DFT results

compound & system & theory & remark & result \\
\hline
amorphous In-Ga oxide (In:Ga = 1:5) & Ga atom (bonded to 4 O; 2.82 Å from the defect) at interstitial H (charge -1; as a hydroxyl; nearest metals Ga at 2.3 Å, Ga at 2.8 Å, Ga at 2.8 Å, Ga at 2.8 Å and Ga at 3.2 Å) & LAK on r2SCAN geometries & such values missed their lab check; a learned potential made the glass; the structure isn't a minimum in HSE06; metals trap two of the electrons, and in HSE06 such forms are almost never as stable as charge +1; the sign means little, as η is near 1 & nuclear quadrupole coupling constant C_Q of ⁷¹Ga -14.4 MHz \\
amorphous multicomponent oxide with In, Ga and Zn cations in a mole ratio of 1:4:1 & Ga atom (bonded to 4 O; 3.97 Å from the defect) at an O vacancy with one H 3.1 Å away (charge -1; as H on metal; the missing O was bonded to 3 Ga; the metals nearest to the vacant site are Ga at 1.6 Å, Ga at 2.3 Å, Ga at 2.6 Å, Ga at 3.0 Å and Zn at 3.2 Å) & HSE06 on r2SCAN geometries & such values missed their lab check; a learned potential made the glass; it may ionize in a larger cell; metals trap two of the electrons, and in HSE06 such forms are almost never as stable as charge +1; includes a lasting rearrangement of the glass & nuclear quadrupole coupling constant C_Q of ⁷¹Ga -15.1 MHz \\
gallium zinc oxide (amorphous, 5 Ga per 1 Zn) & Ga atom (bonded to 4 O; 2.39 Å from the defect) at an O vacancy holding two H (charge +2; as one H on metal and a hydroxyl; the missing O was bonded to 2 Ga and 1 Zn; nearest metals Ga at 1.8 Å, Ga at 2.1 Å, Zn at 2.5 Å, Ga at 2.9 Å and Ga at 3.1 Å) & LAK on r2SCAN geometries & such values missed their lab check; a learned potential made the glass & nuclear quadrupole coupling constant C_Q of ⁷¹Ga 16.0 MHz \\
gallium zinc oxide (amorphous, 2 Ga per 1 Zn) & Ga atom (bonded to 4 O at 1.81 to 1.86 Å) (the higher in coupling of 2 such), defect-free, quenched sample 5 & DFT-r2SCAN & such values missed their lab check; a learned potential made the glass & nuclear quadrupole coupling constant C_Q of ⁷¹Ga 10.8 MHz; η (EFG) 0.72 \\